α-AlF3(01-12) at its fivefold site, ligand transfer F* + Al(CH3)3 → CH3* + AlF(CH3)2, which hands CH3 to a top Al atom (originally bonded to 5 F; already with 2 CH3 in place of as many F), 1.92 nm² cell / r2SCAN+rVV10 (remark: the reference surface relaxed to a lower form) / equilibrium length of the newly formed C-Al bond in the optimized product structure: 1.98 Å